DFT results

| crystal | symmetry | case | method | remark | surface energy [J/m2] |
|---|---|---|---|---|---|
| orthorhombic ordered Cd₀.₇₅Hg₀.₂₅S | Pmn2₁, #31 | (010) slab, d_slab = 14.3 Å | PBEsol | - | 0.32 |
| RuIr3 | R-3m | (11-20) surface, 8.1 Å film | LDA | doubtful: it includes the strain energy of another functional's geometry | 3.98 |
| YWN3 | C2/m | (010) surface, 7.1 Å film | MS-PBEl | doubtful: it includes the strain energy of another functional's geometry | 1.23 |
| monoclinic YMoN₃ | P2₁/m, #11 | (110) slab, d_slab = 11.9 Å | mBEEF | doubtful: it includes the strain energy of another functional's geometry | 0.84 |
| monoclinic Y₈C₄Bi | C2/m, #12 | (110) slab, d_slab = 10.4 Å | r2SCAN+D3(BJ)-ATM+SOC | doubtful: it includes the strain energy of another functional's geometry | 1.33 |
| SrSiAs2 | I-42d | (110) surface, 5.0 Å film | N12-SX | doubtful: it includes the strain energy of another functional's geometry | 0.52 |
| SrRuGe3 | P63/mmc | (11-20) surface, 6.1 Å film | r2SCAN | - | 0.69 |
| rhombohedral Pt₃Cu | R3̄m, #166 | (112̄0) slab, d_slab = 5.4 Å | PBEsol | - | 2.35 |
| tetragonal TaW₄Mo₄ | I4/mmm, #139 | (100) slab, d_slab = 9.5 Å | HSE12s | doubtful: it includes the strain energy of another functional's geometry | 4.14 |
| tetragonal Cr₈N | P4₂/mnm, #136 | (100) slab, d_slab = 4.1 Å | LDA | doubtful: it includes the strain energy of another functional's geometry | 3.54 |
| CsCl-type NpAs | Pm3̄m, #221 | (110) slab, d_slab = 9.7 Å | PBEsol | - | 1.10 |
| tetragonal BaAuAl₂Ge | I4mm, #107 | (100) slab, d_slab = 13.3 Å | HSE06 | doubtful: it includes the strain energy of another functional's geometry | 0.83 |
| orthorhombic TiRu₆Al₅ | Cmmm, #65 | (010) slab, d_slab = 6.3 Å | optPBE-vdW | doubtful: it includes the strain energy of another functional's geometry | 2.28 |
| tetragonal TaVW₄ | P4/mmm, #123 | (110) slab, d_slab = 4.4 Å | HSE12+SOC | doubtful: it includes the strain energy of another functional's geometry | 3.58 |
| tetragonal V₂WRh | P4/mmm, #123 | (110) slab, d_slab = 6.4 Å | r2SCAN | - | 2.78 |
| trigonal Ca₂SnTe₃ | P3̄m1, #164 | (112̄0) slab, d_slab = 13.4 Å | optB86b-vdW | doubtful: it includes the strain energy of another functional's geometry | 0.65 |